YRh3P2 (C2/m) by r2SCAN meta-GGA => ρλ along the worst axis 99.4 ×10⁻¹⁶ Ω m²
Fe2PaVO8 (I-4m2) by r²SCAN+U => calculated smallest valence-to-conduction band separation at the same k-point 1.03 eV, calculated band-gap energy (incl. SOC) 0.78 eV
YSc2MgC (P4/mmm) by r2SCAN meta-GGA => Vzz(Y) -16.3 ×10²¹ V/m², electric field gradient asymmetry η at the yttrium nucleus 0.00, Vzz(Sc) -10.6 ×10²¹ V/m², electric field gradient asymmetry η at the scandium nucleus 0.09, Sc NQCC (absolute value) 56.6 MHz, maximum scandium nuclear quadrupole resonance (NQR) frequency 12.1 MHz
K3Bi3NpS8 (R-3m) by HSE06 hybrid DFT => calculated E_gap 2.4 eV
SrCa2Ge6 (P6/mmm) by r2SCAN meta-GGA => ρλ along the worst axis 25.7 ×10⁻¹⁶ Ω m²
cubic perovskite CsEuF3 by r2SCAN meta-GGA => Im ε_inter at ħω = 0.5 eV 0.06, Im ε_inter at ħω = 0.75 eV 0.06, Im ε_inter at ħω = 1 eV 0.06, Im ε_inter at ħω = 1.25 eV 0.09, Im ε_inter at ħω = 1.5 eV 0.14, Im ε_inter at ħω = 2 eV 1.5
Zr4IrGa (I422) by r2SCAN meta-GGA => unscreened Drude plasma energy 2.94 eV, minimum unscreened plasma energy over polarizations 1.82 eV, first (lowest) plasmon energy 16.83 eV, Q_LSP (−ε′/ε″) at 633 nm 0.31, total solar absorptance of an opaque surface 36 %, T_lum (film thickness 10 nm) 25 %
SrCa2Cl6 (P-31m) by r²SCAN+rVV10 => Ca NQCC (absolute value) 0.453 MHz, maximum calcium nuclear quadrupole resonance (NQR) frequency 0.097 MHz, Vzz(Cl) -4.00 ×10²¹ V/m², electric field gradient asymmetry η at the chlorine nucleus 0.59, Cl NQCC (absolute value) 7.90 MHz, maximum chlorine nuclear quadrupole resonance (NQR) frequency 4.17 MHz
C8H8Cu2Mo4N4O13 (P-1) by r²SCAN+rVV10 => E_above_hull 213 meV per atom, cohesive energy Ec 5.19 eV per atom, density 3.23 g/cm³
CaLaRu6B4 (Pmmm) by r2SCAN meta-GGA => calculated E_gap 0.0 eV
RbPr(CO3)2 (C2/c) by r²SCAN shifted to the HSE06 gap (remark: 4f levels left out) => threshold energy for direct absorption of 1 per micrometer 6.72 eV, calculated absorption onset relative to the band gap 0.74 eV, threshold energy for direct absorption of 10 per micrometer 7.39 eV, absorption coefficient at 589 nm from direct transitions 0.00 per μm, ideal solar cell efficiency for a 0.5 μm thick absorber with direct absorption only 0.0 %
LaAg2Bi2 (Cmcm) by r²SCAN+rVV10 => formation energy from the elements -0.5 eV per atom
Tl3Ce2NpS6 (C2/m) by r²SCAN+rVV10 => formation energy from the elements -1.6 eV per atom
Pt3Ga2As (Cmcm) by r2SCAN meta-GGA => Pt 5d PDOS per atom integrated over occupied states 8.9, Pt 5d-band center vs. EF (occupied states) -3.89 eV, Ga 4s PDOS per atom integrated over occupied states 1.2, Ga 4s-band center vs. EF (occupied states) -6.96 eV, Ga 4p PDOS per atom integrated over occupied states 2.0, Ga 4p-band center vs. EF (occupied states) -4.18 eV
La2Ir3Al9 (C2/c) by r2SCAN meta-GGA => plasma energy 3.08 eV, rms band velocity at the Fermi level 4.33 ×10⁵ m/s, ρλ 24.1 ×10⁻¹⁶ Ω m², lowest Drude plasma frequency 2.04 eV, maximum plasma energy ħω_p 3.63 eV, ρλ product along the best axis 18.1 ×10⁻¹⁶ Ω m²
C16H22CdN4O8 (P-1) by r²SCAN+rVV10 shifted to the HSE06 gap => refractive index n (λ → ∞) 1.77, high-frequency dielectric constant 3.13, index of refraction at 589 nm 1.84, zero-frequency electronic birefringence Δn(0) 0.421, birefringence Δn at 589 nm 0.556, threshold energy for direct absorption of 1 per micrometer 3.33 eV